Calculated properties

hydroxyl-covered (0001) face of alpha-Al2O3 bearing 15.3 bridged OH groups per square nanometre, surface Al atom (bonded to 5 O; 1.4 Å below the adsorbate-free surface's top heavy atom) beside the adsorbed product of the step O-H* + WF6 → O-WF5* + HF, coverage 0.73 per nm² by r2SCAN ΔSCF on r2SCAN+rVV10 geometries (remark: its lab check passed, but had no case like this; its calibration, in a metal, may not carry over; the product may have lower forms) → Al 2p3/2 core ionization energy (relative to the vacuum level of the surface with no adsorbate, calibrated using one experimental peak) 77.90 eV
bare RuAl(110), surface Al atom (bonded to 6 Ru and Al, and to O of the adsorbate; 0.1 Å above the adsorbate-free surface's top heavy atom; one of 2 alike) beside intact adsorbed Si(OEt)4, coverage 1.00 per nm² by r2SCAN ΔSCF on r2SCAN+rVV10 geometries (remark: its lab check passed, but had no case like this; its calibration, in a metal, may not carry over; at best metastable, as a reacted form is lower) → BE(Al 2p3/2) relative to the Fermi edge with single-line experimental calibration 72.21 eV